First-principles data

diamond-cubic germanium in Fd$\bar{3}$m, Al$_{\mathrm{Ge}}$–H$_{\mathrm{i}}$ complex, at the measured lattice, charge 0, Cs symmetry, local vibrational mode: the 3rd highest of 5; PBEsol (remark: the cell may be too small); harmonic vibrational frequency (64-site supercell, single k-point): 402 cm⁻¹
α-cristobalite SiO$_{2}$(101) with a single-silanol density of 4.9 nm⁻², band of the Al-O stretch of O bonded to two Al and C (mixed with the rock of CH3 bonded to C; skeletal bend at Al bonded to C and three O; one mode per cell) at the reacting site after the step O-SiMe3* + [AlMe2(OiPr)]2 → O-Al2Me3(OiPr)2* + SiMe4 (earlier: SiMe3(NMe2) binds at O-H and loses NMe2 as HNMe2), cell covering 1.6 square nanometres; r2SCAN+rVV10 (remark: such values missed their lab check in r2SCAN+rVV10; the product may have lower forms); ν̃_harm: 484 cm⁻¹; harmonic freq. (deuterated, H → D): 426 cm⁻¹
amorphous Si$_{3}$N$_{4}$ with 4.3 NH$_{2}$/nm² and 4.3 NH/nm², band of the Si-N stretch of NH2 bonded to Si (2 modes per cell) at the reacting site after the step N-H* + Hf(NMe2)4 → N-Hf(NMe2)3* + HNMe2, cell covering 1.2 square nanometres; r2SCAN+rVV10 (remark: such values missed their lab check in r2SCAN+rVV10; one small patch, and a learned potential made the glass; the product may have lower forms); intensity-weighted centroid of the harmonic frequencies: 822 cm⁻¹; harmonic freq. (deuterated, H → D): 787 cm⁻¹
wurtzite GaN in P63mc, Mn on Ga's site next to S on N's site, charge +1, Cs symmetry, local vibrational mode: the highest of 3, in a phonon gap; HSE06 at r2SCAN's lattice (remark: its lab check passed, but had no case like this); ν$_{harm}$: 405 cm⁻¹
Si (001) (2×1 phase, H-capped elsewhere), band of the bend of SiH bonded to three Si (2 modes per cell) at the reacting site after the step H2O(g) → OH* + H* (at the two atoms of one dimer (bare Si and bare Ge)), cell covering 2.4 square nanometres; PBEsol (remark: the product may have lower forms); intensity-weighted centroid of the harmonic frequencies: 586 cm⁻¹
bare (110)-oriented Mo, band of the antisymmetric deformation of CH3 bonded to three Mo (the higher in wavenumber of 2 such; one mode per cell) at the reacting site after the step Pt(MeCp)Me3 → Pt(MeCp)Me2* + Me*, cell covering 1.1 square nanometres; rev-vdW-DF2 (remark: such values missed their lab check in r2SCAN+rVV10; other bonds also changed, which the equation doesn't show; the product may have lower forms); ν̃_harm: 1344 cm⁻¹
a-InGaZnO$_{4}$ with 6.9 surface OH sites per nm², band of the O-H stretch of hydrogen-bonded OH bonded to Si (one mode per cell) at the reacting site after the step O-SiH3* + H2O → O-SiH2(OH)* + H2 (earlier: SiH3(NiPr2) binds at O-H and loses NiPr2 as HNiPr2), cell covering 1.2 square nanometres; PBEsol (remark: such values missed their lab check in r2SCAN+rVV10; one small patch, and a learned potential made the glass; the product may have lower forms); ν̃_harm: 2715 cm⁻¹
alpha-aluminum(III) oxide, N$_{\mathrm{O}}$–Si$_{\mathrm{Al}}$ complex, charge -2, C1 symmetry, local vibrational mode: the only one, shared by the defect's N and Si; RPBE at r2SCAN's lattice (remark: its lab check passed, but had no case like this); ν$_{harm}$: 985 cm⁻¹
bare (0001)-oriented Ru, band of the antisymmetric deformation of CH3 bonded to Pt (6 modes per cell) at the reacting site after the step Pt(MeCp)Me3 → C9H15Pt* + H* (Pt(MeCp)Me3 dissociates at a C-H bond of the ring's methyl), cell covering 1.0 square nanometres; rev-vdW-DF2 (remark: such values missed their lab check in r2SCAN+rVV10; the product may have lower forms); intensity-weighted centroid of the harmonic frequencies: 1402 cm⁻¹
hydroxylated hexagonal La2O3(0001), with 10.0 OH per nm², gain peak (mostly the O-H stretch of weakly hydrogen-bonded OH bonded to Hf and two La) in the infrared difference spectrum (after less before, reacting groups only, field normal to the surface, 20 cm-1 line width) of the step O-HfCl3* + H2O → O-HfCl2(OH)* + HCl (earlier: HfCl4 binds at O-H and loses Cl as HCl), 1.2 nm² cell; r2SCAN+rVV10 (remark: such values missed their lab check in r2SCAN+rVV10; one of several forms of this termination; the product may have lower forms); ν̃_harm: 3713 cm⁻¹
4H-carborundum, B$_{\mathrm{C}}$–F$_{\mathrm{i}}$ complex, 4H polytype, charge +2, Cs symmetry, local vibrational mode: the highest of 2, mainly a stretch of F-B; RPBE at r2SCAN's lattice; ν$_{harm}$: 1034 cm⁻¹
wurtzite aluminium nitride, Be$_{\mathrm{Al}}$–Si$_{\mathrm{Al}}$ complex, charge 0, C1 symmetry, local vibrational mode: the highest of 2, mostly of atoms other than the defect's Si and Be, in a phonon gap; RPBE at r2SCAN's lattice (remark: its lab check passed, but had no case like this); ν$_{harm}$: 593 cm⁻¹
monoclinic ZrO2 in P21/c, Si on Zr's site next to a vacancy of Zr, charge -4, C1 symmetry, local vibrational mode: the 2nd highest of 3, mainly a stretch of O-Si; RPBE at r2SCAN's lattice (remark: its lab check passed, but had no case like this); ν$_{harm}$: 990 cm⁻¹
($\bar{1}$11) facet of monoclinic HfO$_{2}$ hydroxylated to 2.3 terminal and 2.3 bridging OH sites per nm², band of the Hf-O stretch of O bonded to three Hf and Si (one mode per cell) at the reacting site after the step O-H* + Si(nPr)Cl3 → O-Si(nPr)Cl2* + HCl, cell covering 1.3 square nanometres; r2SCAN+rVV10 (remark: such values missed their lab check in r2SCAN+rVV10; the product may have lower forms; less sure, as it couples to atoms that were held); ν̃_harm: 450 cm⁻¹; harmonic freq. (deuterated, H → D): 443 cm⁻¹